Calculated properties

formula; space group; system; theory; Em(V_Bi) along the lowest-barrier path [eV]
Sr4Bi3; I-43d; ion: Bi, by: vacancy, directions: 1; r²SCAN+rVV10 (on a learned potential's structures, which DFT didn't relax again where its forces were small, with any size correction from that potential's own relaxations); 1.15